Computed values

compound & space group & case & method & density of states within about 0.2 eV of the Fermi level [states/eV per atom] \\
\hline
ZrTiNbN₃ & Imm2 & ε_biax = -0.8% in the (001) plane & r2SCAN meta-GGA & 0.379 \\